At the LDA level, Cu substituting for Zn (site 3 of 6) in BeZn6S4Te3 in Cm (1 in 12) (remark: doubtful) shows a net spin magnetization integrated over the cell of 0.009 Bohr magnetons and a largest on-site spin moment of 0.001 Bohr magnetons.
At the PBEsol level, a slab model of the (010) surface of Cu₂SnS₃ (≈11-Å-thick layer with the outermost S substituted by Se, indices in the ordered crystal's lattice basis) shows a workfunction of 4.56 eV.
At the vdW-DF level, CsBaIrH6 in F-43m shows a lowest zone-centre optic mode frequency (negative when imaginary) of 68.62 cm⁻¹.
At the r2SCAN level, a barium atom occupying a potassium lattice site (Ba_K) in RbK₂I₃ in No. 71 (substitution level 1/10) (remark: doubtful) shows a ΔE_sub of 0.98 eV.
At the PBEsol level, an aluminum atom occupying a zinc lattice site (Al_Zn) (site 2 of 4) in ordered Hg₀.₂Zn₀.₈Te in No. 8 (substitution level 1/12) shows an a-axis length of 7.571 Å, a unit cell dimension b of 4.382 Å, a unit-cell parameter c of 17.91 Å, an average distance from the impurity site to the 4 nearest atoms of 2.679 Å and a volume change per atom of 1.433 %.
At the r2SCAN level, a neutral Ni-on-Cu antisite in Ni3CuAl2 in P4/mmm (24-atom cell) shows an average outward displacement of the defect's nearest neighbors of -0.009 Å and a maximum host-atom displacement Δr_max of 0.021 Å.
At the r2SCAN level, BSi₂As in No. 122 (remark: doubtful: the gap is so narrow that the bands may be inverted) shows an effective mass of electrons of 0.29 m₀.
According to r2SCAN, VCr3Ru4 in Im-3m has an average DOS within approximately ±0.4 eV of the Fermi level of 1.107 states/eV per atom, a spin polarization near the Fermi level of 79.81 % and a largest on-site spin moment of 2.688 Bohr magnetons.
According to r2SCAN, the (110) surface of Ti3Rh2Pd in P4/mmm (4.1 Å film) has a workfunction of 4.12 eV.
According to PET-OMat-S (machine-learned potential), rock-salt ScS in Fm-3m has a Voigt–Reuss–Hill shear modulus of 39.81 GPa, a modulus of elasticity (Hill average) of 105.1 GPa, a second-order elastic constant C11 of 219.5 GPa, a second-order elastic constant C12 of 36.29 GPa, a second-order elastic constant C44 of 21.01 GPa and a ν (Hill average) of 0.320.
At the HISS level, the (101̄0) face of La₃CSb in No. 194 (18.1 Å thick film) (remark: doubtful: it includes the strain energy of another functional's geometry) shows a γ_surf of 0.54 J m⁻².
According to PBEsol, Na₄SnSe₄ in No. 114 has a formation energy of -0.90 eV atom⁻¹.
According to PET-MAD-S 1.6 (machine-learned potential), neutral molybdenum on the iridium site (Mo_Ir) (site 2 of 2) in VMoIr₆ in No. 187 (24 atoms per supercell, pure elements as reference) has a defect formation energy of 0.55 eV.
At the r2SCAN level, Fe₈CoPt₅Ni₂ in No. 12 (pair arrangement: intermediate) shows a minimum Co–Co separation of 3.680 Å.
At the r2SCAN+SOC level, IrRuRh₃Pt₂ in No. 8 shows a formation energy of -0.01 eV atom⁻¹.
According to r2SCAN, PbCd2ZnSe4 in Cm has an effective mass of electrons of 0.21 m₀.
According to PBEsol, Pd substituting for Ir in LaCuIrGe2 in I-4m2 (1 in 5) has an average DOS within approximately ±0.4 eV of the Fermi level of 0.606 states/eV per atom.
At the MACE-MPA-0 (machine-learned potential) level, a platinum atom occupying a copper lattice site (Pt_Cu) in L12 AuCu₃ in No. 221 (substitution level 1/24) shows a ΔE_sub of -0.24 eV.
At the PBEsol level, Fe substituting for Co in Co2NiGa3 in P4/mmm (1 in 8) shows a ΔE_sub of 0.28 eV.
At the r2SCAN level, neutral magnesium on the calcium site (Mg_Ca) in CaMg₂AsSb in No. 156 (45 atoms per supercell, pure elements as reference) shows a defect formation energy of 2.09 eV.
According to LDA, Zr₂Nb₃TaGe₄ in No. 6 has an average DOS within approximately ±0.4 eV of the Fermi level of 0.413 states/eV per atom.
At the PBEsol level, the (0 0 1) face of Bi₂SO₆ in No. 15 (15.6 Å thick film) shows a γ_surf of 0.43 J m⁻².
At the optPBE-vdW level, ScIrO₄ in No. 14 shows an average DOS within approximately ±0.4 eV of the Fermi level of 0.591 states/eV per atom.
According to OFR2, an arsenic atom occupying a sulfur lattice site (As_S) (site 3 of 4) in NbWS₂Se₂ in No. 8 (substitution level 1/8) has an average DOS within approximately ±0.4 eV of the Fermi level of 0.473 states/eV per atom.